Simulation summary

Ru in P63/mmc, Cu-F pair (Cu on Ru's site and F off-centre on a vacant Ru site), 96-site supercell, 3.57 Å apart, on lattice sites 4.27 Å apart, sharing 3 host neighbours, F beside 3 Ru by r²SCAN -> nearest F–Ru separation 2.14 Å, displacement of F from the ideal lattice site 0.70 Å